At the r2SCAN meta-GGA level, GdScIr4 [F-43m, #216] shows a net spin moment of 1.18 Bohr magnetons per atom.
According to r2SCAN meta-GGA, AgTeO3 [P21/m] has a net spin moment of 0.00 Bohr magnetons per atom.
At the r2SCAN+rVV10 level, In2TiCl6 [Fm-3m, #225] shows a net spin moment of 0.00 Bohr magnetons per atom.
According to r2SCAN meta-GGA, B19 TiAu martensite has a net spin moment of 0.00 Bohr magnetons per atom.
At the r2SCAN meta-GGA level, BaCu4CdO4 [C2221] shows a net spin moment of 0.00 Bohr magnetons per atom.
According to r2SCAN meta-GGA, Mn2As2O7 (manganese pyroarsenate) [P-31m, #162] has a net spin moment of 0.00 Bohr magnetons per atom.
According to r2SCAN+rVV10, MgZrNiZn [F-43m, #216] has a net spin moment of 0.00 Bohr magnetons per atom.
At the r2SCAN meta-GGA level, ZrBe2 [P42/mmc, #131] shows a net spin moment of 0.00 Bohr magnetons per atom.
According to r2SCAN+rVV10, NaNbV2O8 [P21] has a net spin moment of 0.00 Bohr magnetons per atom.
According to DFT (PBE), Sc3AlHf3O12 [R3, #146] has a net spin moment of 0.00 Bohr magnetons per atom.
According to r2SCAN+U, Ti7O9 [C2/m, #12] has a net spin moment of 0.00 Bohr magnetons per atom.
At the r2SCAN+rVV10 level, MoSbSe2 [P3m1, #156] shows a net spin moment of 0.00 Bohr magnetons per atom.